First-principles data

Calculations on Pca2_1 ZrO2:Ge with 3.12% Ge on the cation sublattice and 3.12% uncompensated O vacancies on the O sublattice (stress-free, one quasi-random Zr31GeO62 cell) with r2SCAN (remark: not checked against measurements) yield a VRH bulk modulus of 189 GPa and a GH of 96 GPa.

Calculations on a single interstitial Ga atom in a-SiBCN:H with 8% H (charge +3, mean over cells' lowest sites) with r2SCAN (remark: the glass is a bond-switching model; the guest binds to a flaw of the glass in some cells) yield a q_Bader(Ga) of 1.29 e and a spin moment of the whole cell (N↑ − N↓) of 0 μ_B.

Calculations on the Σ9 (7 7 10)/(-1 -1 14)[1-10] asymmetric tilt grain boundary in bcc W with LAK + Landauer transport (remark: the same calculation in r2SCAN missed its lab check) yield a resistance-area product of 2.03 fΩ m², a mean reflection coefficient for electrons arriving from the (7 7 10) grain of 59.3 %, a mean reflection coefficient for electrons arriving from the (-1 -1 14) grain of 61.8 % and a G/A (Landauer) of 0.2981 ×10¹⁵ S/m².

With RPBE//rev-vdW-DF2, we obtain for CHCHCCH adsorbed on Si-terminated IrSi(011) (axes b < a < c) (remark: the same calculation in rev-vdW-DF2 missed its lab check) a formation energy w.r.t. CH4(g) + H2(g) of 5.80 eV.

With r2SCAN+rVV10, we obtain for the ligand transfer O* + SO2Cl2 → O-SO2Cl* + Cl*, which hands Cl to a top Zr atom (originally bonded to 6 O) on clean m-ZrO2(-111) (1.33 nm² cell) (remark: not checked against measurements) an E_ads before reaction (negative = bound) of -0.95 eV and a reaction energy relative to the separated reactants of -3.46 eV.

With HSE06 on r2SCAN geometries, we obtain for an In atom (bonded to 6 O; 3.59 Å from the defect) at an O vacancy holding one H (charge -1; as H on metal; the missing O was bonded to 4 In; nearest metals Ga at 1.6 Å, In at 2.2 Å, In at 2.3 Å, In at 2.6 Å and In at 3.7 Å) in amorphous indium gallium oxide with an atomic In:Ga ratio of 3:1 (remark: such values missed their lab check, which had only other elements; a learned potential made the glass; it may ionize in a larger cell; metals trap two of the electrons, and in HSE06 such forms are almost never as stable as charge +1) a ¹¹⁵In quadrupolar coupling constant C_Q of 284 MHz.

With r2SCAN+rVV10, we obtain for monoclinic P21/c ZrO2 with 6.25% cation-site Ba doping and 3.12% of O sites vacant for charge compensation (clamped to the polar phase's (001) plane at -2% biaxial strain, in its own lowest orientation, one quasi-random Zr30Ba2O62 cell) a ρ of 6.039 g/cc and an effective polar phonon frequency of 350 cm-1.

With HSE06 on r2SCAN geometries, we obtain for Si (Fd-3m) with Bi on 0.781% of the Si sites (3.9×10²⁰ cm⁻³) (periodic array of neutral dopants, at the undoped r2SCAN lattice, no spin-orbit coupling) (remark: not checked against measurements) a Fermi level referenced to the CBM in the charged, jellium-compensated undoped cell with as many conduction electrons of 0.167 eV.